Within PET-OMat-S (machine-learned potential), CuAu₂Pd₂Co (space group Pm) (biaxial ε∥ = -1%, (001) plane) is found to have an E(ε) − E(0) of 2.291 meV/atom and an average in-plane stress (tensile positive) of -2.499 GPa.